{"compound": "amorphous 2:3:1 indium-gallium-zinc oxide", "system": "Ga atom (bonded to 6 O at 1.92 to 2.09 Å), defect-free, quenched sample 4", "method": "r²SCAN", "remark": "such values missed their lab check; a learned potential made the glass", "⁷¹Ga NMR quadrupolar coupling parameter C_Q [MHz]": -11.2, "quadrupole asymmetry parameter η": 0.61}
{"compound": "amorphous ternary oxide containing gallium and zinc in a mole ratio of 2 to 1", "system": "H atom (of a hydroxyl; nearest O at 1.005 and 1.60 Å; its O has Ga at 1.86 Å (which has 3 O), Zn at 2.05 Å (4 O)) at an O vacancy holding two H (charge +2; as one H on metal and a hydroxyl; the missing O was bonded to 2 Ga and 2 Zn; nearest metals Ga at 1.7 Å, Ga at 2.3 Å, Zn at 2.4 Å, Zn at 2.5 Å and Ga at 3.5 Å)", "method": "r²SCAN", "remark": "such values missed their lab check, which had only other elements; a learned potential made the glass", "electric quadrupole coupling constant C_Q of the ²H nucleus [MHz]": 0.179, "quadrupole asymmetry parameter η": 0.12}